Relaxed structures from a DFT study of interstitial H near the interface of Al2O3 on cation-terminated In0.5Ga0.5As(001)

They can include metastable forms and reference structures, such as a clean host or a free molecule. Learned potentials proposed many of the starting structures, and made any amorphous part.

A periodic cell (Al58As48Ga28H3In28O98, charge -1), relaxed in r2SCAN:
263
Lattice="11.849 0 0 0 11.7451 0 0.4268 0.5867 31.418" pbc="T T T"
In 0.455 0.116 0.039
In 6.504 5.621 0.016
Ga 9.1 3.131 0.127
O 7.891 10.57 0.103
Ga 2.636 3.307 0.229
In 11.444 6.568 0.197
In 6.159 0.033 0.452
Ga 2.913 9.153 0.839
Ga 8.994 9.241 0.79
As 4.383 4.72 1.519
As 7.661 1.784 1.671
As 10.28 4.712 1.66
As 7.548 7.452 1.73
As 1.686 1.649 1.819
As 1.551 7.439 1.798
As 10.552 10.747 1.863
As 4.436 10.607 1.997
In 0.062 3.203 3.115
In 5.934 3.25 3.074
Ga 9.037 0.329 3.219
Ga 3.113 6.071 3.177
Ga 8.899 6.065 3.232
In 6.018 8.941 3.271
In 0.094 9.089 3.289
Ga 3.02 0.328 3.383
As 1.707 4.617 4.629
As 7.651 10.514 4.626
As 4.475 1.777 4.715
As 10.327 1.812 4.706
As 7.54 4.612 4.686
As 4.352 7.572 4.726
As 10.315 7.555 4.671
As 1.699 10.521 4.778
In 6.053 0.224 6.128
In 0.113 6.105 6.111
Ga 8.978 9.052 6.131
In 11.909 0.286 6.157
Ga 3.055 3.199 6.155
Ga 8.941 3.205 6.175
In 5.994 6.116 6.167
Ga 3.045 9.061 6.22
As 1.69 1.732 7.626
As 7.612 1.705 7.639
As 4.404 4.65 7.643
As 10.345 4.66 7.611
As 1.672 7.574 7.638
As 7.604 7.605 7.618
As 4.439 10.534 7.634
As 10.328 10.522 7.613
Ga 8.979 0.236 9.099
Ga 3.058 0.256 9.084
In 6.013 3.181 9.105
In 11.927 3.185 9.105
Ga 3.045 6.115 9.096
Ga 8.991 6.135 9.068
In 11.911 9.048 9.093
In 6.011 9.057 9.118
As 7.635 4.673 10.542
As 1.673 10.527 10.533
As 4.416 1.714 10.569
As 10.348 1.693 10.578
As 1.664 4.682 10.566
As 4.423 7.551 10.57
As 10.344 7.561 10.582
As 7.619 10.519 10.577
In 6.056 0.283 12.047
Ga 3.036 3.207 11.994
Ga 8.993 3.207 12.016
Ga 3.015 9.027 11.971
Ga 8.962 9.018 12.033
In 6.064 6.122 12.063
In 11.944 6.12 12.105
In 11.941 11.96 12.064
As 4.409 10.476 13.371
As 1.668 1.775 13.463
As 7.639 1.795 13.506
As 4.437 4.631 13.468
As 10.314 10.462 13.497
As 10.36 4.612 13.559
As 1.676 7.637 13.554
As 7.648 7.572 13.579
Ga 3.075 11.984 14.759
Ga 3.109 6.129 14.91
In 5.992 9.115 14.935
Ga 9.008 12.019 14.91
In 5.97 3.176 15.027
In 11.919 3.13 15.09
Ga 8.998 6.04 15.066
In 11.812 8.988 15.079
As 1.617 10.681 16.226
As 4.505 1.437 16.341
As 7.475 10.752 16.324
As 1.846 4.614 16.367
As 4.495 7.557 16.424
As 10.401 1.514 16.529
As 7.633 4.539 16.539
As 10.364 7.421 16.67
Ga 2.869 9.035 17.484
Ga 8.772 9.123 17.556
Ga 3.108 2.883 17.663
In 6.424 6.441 17.855
Ga 8.894 2.798 17.991
In 0.507 0.432 18.102
In 0.534 6.078 18.068
O 1.516 7.909 18.141
In 6.073 0.381 18.316
O 7.381 8.173 18.421
O 1.617 2.165 18.588
O 7.84 1.496 18.897
O 4.388 3.341 18.947
H 9.687 3.716 18.952
O 2.761 9.978 19.104
O 8.746 10.182 19.167
O 3.588 6.099 19.489
O 4.31 0.703 19.605
O 0.841 4.736 19.678
Al 1.219 8.692 19.686
O 5.718 10.257 19.662
Al 4.698 4.831 19.809
Al 7.223 9.317 19.793
O 11.448 9.376 19.813
O 6.236 5.769 19.864
O 11.679 11.823 20.001
Al 1.147 3.034 20.068
Al 4.001 10.771 20.122
Al 10.213 10.692 20.169
O 12.037 7.17 20.48
Al 4.394 2.255 20.595
Al 8.028 1.5 20.723
O 11.459 2.62 20.809
O 6.282 2.214 20.899
Al 3.296 6.852 20.993
O 2.425 8.331 20.957
O 9.583 0.53 21.098
O 2.627 2.988 21.058
Al 0.649 5.65 21.171
O 7.261 8.238 21.221
O 8.574 3.127 21.37
O 4.804 4.05 21.4
Al 6.34 6.704 21.425
Al 11.009 8.38 21.396
O 9.633 9.59 21.476
Al 11.432 0.983 21.651
O 3.244 10.651 21.795
Al 6.826 3.724 21.914
O 2.286 5.705 21.948
O 7.363 11.953 21.917
Al 10.284 3.473 22.032
O 4.696 6.951 22.032
O 11.202 5.029 22.114
O 4.318 1.245 22.198
O 1.295 0.973 22.377
Al 3.131 4.106 22.427
O 7.05 5.473 22.49
O 9.896 7.356 22.463
Al 8.541 8.593 22.548
O 0.41 9.116 22.495
Al 2.239 9.269 22.451
Al 6.012 1.128 22.605
Al 9.015 11.55 22.792
Al 2.895 12.115 22.832
O 10.899 11.514 23.004
O 11.087 2.339 23.209
H 9.418 4.299 23.245
O 6.564 2.727 23.351
Al 10.232 5.881 23.461
O 1.673 3.792 23.599
O 2.953 8.126 23.636
O 4.21 4.761 23.72
O 8.581 10.058 23.681
Al 1.086 2.111 23.779
Al 3.876 6.574 23.828
Al 11.887 10.325 23.771
O 8.872 1.235 23.926
O 7.623 7.806 23.883
O 1.881 10.385 24.036
Al 7.207 6.137 24.22
O 6.199 0.51 24.395
O 2.817 1.298 24.373
O 11.739 6.375 24.391
Al 7.372 1.822 24.603
Al 1.192 5.165 24.695
O 5.374 6.866 24.729
O 8.964 5.687 24.845
Al 10.35 1.731 24.865
Al 2.433 9.012 25.08
Al 8.206 9.082 25.118
O 12.126 1.516 25.234
Al 5.068 4.515 25.231
O 6.8 4.72 25.233
O 2.655 5.981 25.235
O 11.136 9.695 25.204
O 6.362 9.606 25.412
Al 11.404 7.842 25.647
O 9.56 7.911 25.625
O 10.24 3.401 25.75
Al 8.531 4.178 25.789
Al 3.684 1.431 25.9
Al 5.422 8.214 25.899
Al 6.093 11.278 25.87
O 4.649 2.958 25.998
O 7.848 2.53 26.101
O 1.264 8.339 26.186
O 3.747 8.78 26.216
O 9.782 0.555 26.256
O 1.06 4.324 26.277
O 4.571 11.793 26.569
O 8.559 9.876 26.722
Al 10.317 10.552 26.669
Al 0.737 1.096 26.848
Al 9.338 6.619 26.821
O 4.564 5.324 26.863
O 11.123 6.523 26.931
Al 2.636 5.119 26.989
O 2.399 1.5 27.146
Al 11.427 3.708 27.054
O 6.592 7.466 27.051
O 12.117 11.225 27.082
O 6.928 12.104 27.235
Al 8.474 1.269 27.36
O 8.735 5.016 27.359
Al 2.604 8.104 27.573
Al 4.863 3.659 27.756
O 11.544 2.117 27.871
O 1.916 6.465 27.947
Al 7.672 8.839 27.993
Al 5.624 6.316 28.093
O 3.109 3.829 28.205
O 10.839 9.47 28.182
Al 12.081 6.219 28.34
O 8.905 7.479 28.299
O 4.182 7.543 28.377
O 6.085 9.688 28.433
Al 5.412 12.123 28.371
O 4.913 2.104 28.524
O 6.273 4.597 28.493
O 8.833 2.629 28.597
Al 12.207 10.443 28.621
O 11.761 4.516 28.66
O 1.957 9.529 28.68
Al 3.08 1.966 28.77
Al 8.026 4.196 28.767
O 9.238 12.017 28.798
Al 10.5 1.464 29.207
O 3.709 11.906 29.163
Al 10.002 8.434 29.374
Al 5.207 8.546 29.408
O 8.445 9.446 29.526
O 11.432 7.168 29.609
O 6.19 7.09 29.732
O 11.728 11.804 29.721
Al 3.025 10.464 29.752
Al 8.075 11.114 29.754
O 6.518 11.994 29.838
O 1.723 2.158 29.929
Al 0.626 3.559 29.995
O 8.306 4.726 30.484
O 10.887 2.703 30.574
O 4.18 9.361 30.564
H 4.12 3.279 30.682
O 1.467 4.664 31.075
O 10.469 8.77 31.127
O 2.135 10.769 31.242

A periodic cell (Al58As48Ga28H3In28O98, charge -1), relaxed in r2SCAN:
263
Lattice="11.849 0 0 0 11.7451 0 0.4268 0.5867 31.418" pbc="T T T"
In 0.468 0.114 0.036
Ga 9.113 3.137 0.071
O 7.847 10.545 0.145
Ga 2.678 3.299 0.239
In 11.443 6.593 0.25
In 6.143 0.051 0.484
Ga 8.98 9.251 0.836
Ga 2.921 9.159 0.854
As 4.399 4.744 1.51
As 7.668 1.816 1.648
As 10.265 4.711 1.653
As 7.537 7.446 1.732
As 1.689 1.655 1.822
As 1.554 7.461 1.825
As 10.552 10.771 1.865
As 4.426 10.62 2.019
In 0.063 3.219 3.103
In 5.939 3.27 3.066
Ga 9.036 0.364 3.209
Ga 3.122 6.084 3.179
Ga 8.894 6.072 3.232
In 6.016 8.952 3.271
In 0.088 9.117 3.301
Ga 3.011 0.345 3.395
As 1.701 4.638 4.622
As 7.646 10.543 4.612
As 4.471 1.803 4.709
As 10.321 1.843 4.702
As 7.532 4.631 4.688
As 4.346 7.595 4.729
As 10.303 7.577 4.666
As 1.688 10.547 4.79
In 6.048 0.25 6.119
Ga 3.05 3.225 6.147
In 0.108 6.134 6.101
Ga 8.969 9.084 6.12
In 11.896 0.319 6.156
Ga 8.935 3.233 6.173
In 5.989 6.141 6.164
Ga 3.038 9.088 6.22
As 7.599 1.738 7.631
As 1.679 1.767 7.619
As 4.391 4.683 7.634
As 10.335 4.697 7.603
As 1.655 7.61 7.633
As 7.592 7.642 7.608
As 4.428 10.57 7.628
As 10.31 10.559 7.606
Ga 3.042 0.293 9.076
Ga 8.966 0.278 9.091
In 5.999 3.217 9.094
In 11.916 3.224 9.094
Ga 3.031 6.152 9.081
Ga 8.98 6.177 9.056
In 5.998 9.093 9.107
In 11.896 9.092 9.084
As 7.617 4.718 10.525
As 1.648 10.577 10.528
As 10.331 1.743 10.567
As 4.394 1.759 10.559
As 1.651 4.725 10.551
As 4.4 7.593 10.554
As 10.327 7.608 10.569
As 7.602 10.564 10.56
In 6.036 0.327 12.024
Ga 3.02 3.259 11.983
Ga 8.978 3.264 12.001
In 6.044 6.17 12.043
Ga 2.985 9.061 11.954
Ga 8.947 9.073 12.015
In 11.927 0.28 12.062
In 11.932 6.167 12.083
As 4.37 10.531 13.338
As 7.614 1.847 13.477
As 1.636 1.862 13.472
As 4.424 4.678 13.46
As 10.323 4.696 13.541
As 7.628 7.622 13.544
As 1.646 7.684 13.547
As 10.307 10.512 13.477
Ga 3.051 0.302 14.727
Ga 8.969 0.311 14.863
Ga 3.079 6.168 14.889
In 5.977 9.175 14.872
In 5.958 3.222 15.017
In 11.865 3.236 15.086
Ga 9.031 6.177 15.08
In 11.739 8.986 15.083
As 1.571 10.734 16.166
As 4.509 1.452 16.315
As 7.454 10.784 16.285
As 1.835 4.661 16.396
As 4.49 7.605 16.371
As 10.343 1.596 16.481
As 7.656 4.572 16.504
As 10.406 7.435 16.73
Ga 2.911 9.147 17.381
Ga 8.77 9.114 17.448
Ga 3.073 2.861 17.613
In 6.422 6.458 17.771
In 0.408 0.504 17.997
Ga 8.867 2.834 18.004
O 1.554 8.064 18.127
In 6.112 0.395 18.275
O 7.372 8.183 18.349
In 1.185 6.066 18.466
O 1.609 2.134 18.59
O 7.883 1.47 18.895
O 4.284 3.394 18.921
H 9.629 3.715 19.022
O 2.82 10.093 19.066
O 8.754 10.179 19.073
O 3.217 6.04 19.536
O 4.367 0.744 19.573
Al 1.375 9.03 19.583
O 5.745 10.272 19.648
Al 7.24 9.305 19.728
Al 4.514 4.881 19.787
O 5.96 5.918 19.76
O 11.527 9.36 19.819
O 0.752 4.578 19.86
O 11.649 11.791 19.92
Al 1.17 2.903 20.126
Al 10.188 10.653 20.101
Al 4.067 10.833 20.133
O 11.94 6.987 20.524
Al 4.444 2.282 20.574
Al 7.992 1.509 20.732
O 6.312 2.36 20.751
O 11.459 2.504 20.849
O 2.335 8.387 20.929
O 9.558 0.489 21.092
O 2.627 2.89 21.121
Al 3.071 6.846 21.076
O 7.21 8.219 21.165
Al 0.453 5.509 21.316
Al 11.058 8.355 21.318
O 4.706 4.086 21.365
Al 6.206 6.732 21.358
O 9.603 9.528 21.356
O 8.586 3.099 21.506
Al 11.426 0.84 21.619
O 3.223 10.656 21.781
Al 6.753 3.708 21.9
O 7.317 11.987 21.91
Al 10.292 3.28 21.999
O 2.133 5.663 22.042
O 4.56 6.924 21.981
O 4.375 1.189 22.145
O 10.943 4.913 22.281
O 6.962 5.465 22.35
O 1.265 0.932 22.373
O 9.94 7.414 22.436
Al 3.089 4.078 22.452
Al 8.524 8.558 22.467
O 0.384 9.073 22.507
Al 2.195 9.287 22.469
Al 5.994 1.046 22.759
Al 8.998 11.493 22.785
Al 2.906 12.15 22.781
O 10.897 11.415 22.949
O 11.03 2.301 23.273
O 6.429 2.699 23.303
Al 10.306 6.097 23.512
O 1.615 3.747 23.621
O 2.91 8.109 23.621
O 8.589 9.968 23.622
O 4.173 4.752 23.72
Al 1.044 2.056 23.793
O 7.626 7.739 23.815
Al 11.847 10.251 23.797
Al 3.836 6.563 23.85
O 8.889 1.019 24.016
H 8.566 3.25 24.134
Al 7.263 6.048 24.076
O 1.832 10.346 24.059
O 2.841 1.291 24.336
O 8.981 5.442 24.388
O 11.804 6.407 24.428
O 6.287 0.565 24.464
Al 7.504 1.996 24.555
Al 1.206 5.129 24.737
O 5.34 6.879 24.695
Al 10.323 1.686 24.928
Al 2.43 8.993 25.09
Al 8.215 8.987 25.077
O 12.118 1.407 25.231
Al 5.075 4.54 25.224
O 6.799 4.76 25.201
O 11.073 9.613 25.23
O 2.654 5.97 25.258
O 6.395 9.598 25.39
Al 8.577 4.075 25.594
O 9.533 7.679 25.573
Al 11.428 7.814 25.711
O 10.307 3.348 25.812
Al 3.722 1.422 25.877
Al 5.438 8.207 25.871
Al 6.169 11.286 25.884
O 4.642 2.976 25.981
O 7.786 2.49 26.231
O 1.275 8.333 26.217
O 3.757 8.768 26.207
O 1.081 4.311 26.318
O 9.802 0.526 26.353
O 4.62 11.792 26.549
O 8.609 9.749 26.691
Al 10.317 10.525 26.704
Al 0.763 1.044 26.851
O 4.574 5.327 26.868
Al 2.664 5.104 27.02
Al 9.389 6.621 26.983
O 11.163 6.552 27.018
O 2.426 1.477 27.119
Al 11.464 3.668 27.106
O 6.601 7.478 27.051
O 12.143 11.167 27.078
O 8.745 5.009 27.196
O 6.976 11.995 27.32
Al 8.464 1.263 27.405
Al 2.627 8.094 27.586
Al 4.901 3.637 27.736
O 11.619 2.081 27.903
O 1.946 6.452 27.976
Al 7.66 8.831 28.01
Al 5.641 6.311 28.08
O 3.145 3.808 28.214
O 10.841 9.451 28.207
Al 12.128 6.209 28.418
O 8.894 7.449 28.411
O 4.194 7.537 28.382
Al 5.427 12.086 28.379
O 4.939 2.078 28.501
O 6.315 4.59 28.453
O 6.082 9.677 28.464
O 8.946 2.656 28.602
Al 12.225 10.418 28.635
Al 8.076 4.196 28.66
O 11.781 4.504 28.698
O 1.972 9.505 28.699
Al 3.108 1.945 28.752
O 9.225 12.039 28.879
O 3.718 11.882 29.145
Al 10.517 1.465 29.214
Al 5.209 8.527 29.428
Al 10.004 8.452 29.433
O 8.452 9.467 29.52
O 6.199 7.072 29.725
O 11.454 7.179 29.66
O 11.75 11.783 29.72
Al 3.039 10.451 29.762
Al 8.05 11.12 29.791
O 1.767 2.138 29.934
O 6.493 11.994 29.881
Al 0.669 3.535 30.018
O 8.353 4.74 30.402
O 10.933 2.684 30.596
O 4.186 9.345 30.585
H 4.17 3.254 30.709
O 1.511 4.65 31.079
O 10.463 8.785 31.17
O 2.149 10.769 31.249
In 6.976 6.182 31.401

A periodic cell (Al58As48Ga28H3In28O98, charge -1), relaxed in r2SCAN:
263
Lattice="11.849 0 0 0 11.7451 0 0.4268 0.5867 31.418" pbc="T T T"
In 6.531 5.634 0.019
In 0.466 0.137 0.053
Ga 9.101 3.146 0.094
O 7.878 10.612 0.124
Ga 2.653 3.335 0.23
In 11.446 6.613 0.284
In 6.142 0.079 0.458
Ga 8.977 9.292 0.838
Ga 2.922 9.191 0.872
As 4.389 4.755 1.525
As 7.66 1.827 1.665
As 10.263 4.723 1.668
As 7.543 7.481 1.747
As 1.691 1.686 1.824
As 1.562 7.485 1.842
As 10.554 10.793 1.883
As 4.441 10.648 2.02
In 0.062 3.234 3.126
In 5.936 3.286 3.084
Ga 9.035 0.379 3.229
Ga 3.122 6.099 3.2
Ga 8.895 6.091 3.247
In 6.018 8.976 3.292
In 0.091 9.134 3.32
Ga 3.02 0.369 3.398
As 1.705 4.649 4.642
As 7.654 10.554 4.635
As 4.478 1.814 4.727
As 10.326 1.851 4.721
As 7.537 4.645 4.701
As 4.353 7.607 4.743
As 10.313 7.586 4.682
As 1.701 10.564 4.797
In 6.053 0.259 6.143
In 0.113 6.14 6.127
Ga 8.977 9.087 6.142
In 11.906 0.324 6.175
Ga 3.056 3.232 6.168
Ga 8.94 3.241 6.191
In 5.994 6.15 6.184
Ga 3.044 9.097 6.236
As 1.69 1.769 7.638
As 10.343 4.696 7.625
As 7.603 7.641 7.628
As 4.439 10.569 7.648
As 10.326 10.557 7.623
As 7.611 1.74 7.652
As 4.402 4.684 7.654
As 1.67 7.612 7.652
Ga 3.054 0.29 9.098
Ga 8.979 0.271 9.112
In 6.01 3.217 9.12
In 11.928 3.221 9.118
Ga 3.044 6.149 9.108
Ga 8.986 6.171 9.081
In 6.01 9.09 9.133
In 11.91 9.088 9.109
As 4.411 1.75 10.578
As 10.349 1.728 10.586
As 1.665 4.717 10.575
As 7.627 4.711 10.557
As 4.421 7.583 10.58
As 10.342 7.596 10.586
As 1.667 10.569 10.551
As 7.62 10.552 10.586
In 6.051 0.315 12.05
Ga 3.033 3.241 12.009
Ga 8.996 3.244 12.022
Ga 3.008 9.055 11.98
Ga 8.965 9.05 12.041
In 11.941 0.263 12.091
In 6.051 6.154 12.089
In 11.941 6.156 12.11
As 4.398 10.513 13.368
As 1.66 1.833 13.493
As 7.638 1.827 13.499
As 4.42 4.663 13.493
As 10.323 10.486 13.505
As 10.36 4.651 13.563
As 7.657 7.601 13.585
As 1.671 7.665 13.561
Ga 3.078 0.284 14.762
Ga 8.999 0.296 14.895
Ga 3.06 6.133 14.941
In 5.994 9.151 14.915
In 5.98 3.21 15.028
In 11.934 3.225 15.13
Ga 9.024 6.085 15.088
In 11.812 9.002 15.099
As 1.616 10.718 16.224
As 4.523 1.467 16.332
As 7.474 10.774 16.318
As 4.509 7.567 16.389
As 10.377 1.571 16.497
As 7.661 4.551 16.539
As 1.781 4.723 16.488
As 10.397 7.438 16.706
Ga 2.914 9.063 17.417
Ga 8.778 9.122 17.515
Ga 3.098 2.916 17.618
In 6.433 6.45 17.812
Ga 8.896 2.795 18.029
In 0.428 0.487 18.056
O 1.53 8.023 18.147
In 6.102 0.391 18.314
In 0.551 6.184 18.366
O 7.389 8.177 18.394
O 1.66 2.116 18.559
O 7.864 1.479 18.944
O 4.364 3.339 18.928
H 9.658 3.688 19.028
O 2.842 10.025 19.093
O 8.772 10.172 19.132
O 3.405 6.043 19.489
O 4.353 0.7 19.596
Al 1.379 8.998 19.596
O 5.757 10.257 19.681
O 0.91 4.636 19.756
Al 4.598 4.845 19.783
O 6.095 5.833 19.791
Al 7.25 9.299 19.779
O 11.53 9.338 19.845
O 11.665 11.779 19.97
Al 1.233 2.951 20.059
Al 10.223 10.646 20.155
Al 4.068 10.788 20.159
O 11.812 6.939 20.472
Al 4.409 2.244 20.587
H 10.412 4.73 20.64
Al 8.046 1.479 20.778
O 11.561 2.515 20.799
O 6.296 2.188 20.91
O 2.277 8.307 20.949
Al 3.061 6.767 20.999
O 9.593 0.481 21.131
O 2.665 2.889 21.09
Al 0.293 5.413 21.235
O 7.214 8.206 21.207
Al 11.038 8.318 21.342
O 4.794 4.026 21.36
Al 6.205 6.71 21.366
O 9.618 9.509 21.408
O 8.573 3.084 21.539
Al 11.413 0.924 21.689
Al 10.362 3.485 21.817
O 3.221 10.597 21.8
Al 6.76 3.687 21.912
O 7.364 11.916 21.939
O 2.117 5.623 21.999
O 4.546 6.915 21.968
O 4.334 1.165 22.173
O 1.276 0.891 22.397
Al 3.095 4.075 22.432
O 6.951 5.447 22.369
O 9.933 7.361 22.485
Al 8.531 8.537 22.502
O 0.356 9.056 22.525
Al 2.175 9.232 22.47
Al 6.008 1.088 22.619
O 11.291 4.875 22.722
Al 8.995 11.503 22.826
Al 2.9 12.079 22.823
O 10.866 11.446 23.063
O 11.02 2.291 23.15
O 6.52 2.704 23.37
O 1.726 3.687 23.642
Al 10.352 6.103 23.631
O 2.913 8.102 23.641
O 4.212 4.748 23.678
O 8.583 9.962 23.671
Al 1.077 2.052 23.766
Al 3.826 6.547 23.777
O 7.627 7.702 23.846
Al 11.828 10.228 23.819
O 8.83 1.176 23.963
Al 7.291 6.002 24.05
O 1.813 10.322 24.073
O 8.972 5.237 24.291
O 6.18 0.471 24.401
O 2.836 1.228 24.371
Al 7.333 1.798 24.617
Al 1.156 5.129 24.617
O 11.815 6.526 24.552
O 5.307 6.816 24.71
Al 10.335 1.697 24.832
Al 2.436 8.98 25.103
Al 8.202 8.953 25.104
O 12.104 1.478 25.211
Al 5.06 4.64 25.224
O 2.635 5.927 25.201
O 6.816 4.788 25.253
O 11.046 9.588 25.262
O 6.38 9.556 25.403
O 9.488 7.595 25.576
Al 8.548 4.155 25.709
O 10.238 3.357 25.756
Al 11.448 7.838 25.779
Al 3.716 1.452 25.879
Al 5.426 8.156 25.868
Al 6.1 11.232 25.872
O 4.646 3.021 25.964
O 7.828 2.537 26.089
O 1.006 4.346 26.248
O 3.768 8.75 26.222
O 9.77 0.521 26.263
O 1.289 8.38 26.273
O 4.599 11.81 26.576
O 8.606 9.722 26.709
Al 10.298 10.539 26.702
Al 0.748 1.07 26.818
Al 2.603 5.119 26.946
O 4.54 5.372 26.886
O 2.407 1.488 27.116
Al 11.427 3.681 27.055
O 11.144 6.624 27.104
Al 9.387 6.665 27.065
O 6.578 7.481 27.088
O 12.106 11.202 27.072
O 6.967 12.062 27.225
O 8.749 5.045 27.265
Al 8.482 1.288 27.353
Al 2.625 8.113 27.609
Al 4.851 3.685 27.719
O 11.568 2.092 27.86
O 1.941 6.458 27.961
Al 7.646 8.845 28.043
Al 5.599 6.341 28.122
O 3.087 3.823 28.165
O 10.844 9.46 28.217
O 4.173 7.57 28.438
Al 5.423 12.14 28.359
O 4.916 2.124 28.481
O 8.832 2.668 28.55
O 6.275 4.623 28.47
Al 12.139 6.215 28.456
O 8.868 7.469 28.484
O 6.085 9.715 28.476
Al 12.229 10.435 28.621
Al 3.082 1.975 28.741
Al 8.022 4.22 28.716
O 11.764 4.505 28.667
O 1.978 9.547 28.714
O 9.251 12.052 28.81
Al 10.556 1.44 29.209
O 3.723 11.928 29.163
Al 5.207 8.571 29.449
Al 10.012 8.481 29.462
O 8.462 9.512 29.531
O 11.465 7.189 29.698
O 11.756 11.795 29.722
O 6.192 7.112 29.757
Al 3.04 10.496 29.779
Al 8.077 11.169 29.775
O 6.527 12.055 29.836
O 1.736 2.156 29.921
Al 0.643 3.554 30
O 8.326 4.749 30.438
O 10.9 2.695 30.566
O 4.195 9.4 30.604
H 4.132 3.311 30.673
O 1.479 4.674 31.063
O 10.468 8.815 31.19
O 2.151 10.803 31.267
